First-principles data

With r2SCAN, we obtain for Y4InN2S (P-6m2) an average QTAIM atomic volume of Y of 15.2 Å3, an average QTAIM atomic volume of In of 36.7 Å3, an average QTAIM atomic volume of N of 17.0 Å3 and an average QTAIM atomic volume of S of 25.2 Å3.
Calculations on orthorhombic Ca2ZrSe4 (Pbam) with r2SCAN+rVV10 yield a Zr quadrupolar coupling magnitude of 23.6 MHz and a position of the highest-frequency peak in the zirconium NQR spectrum of 7.07 MHz.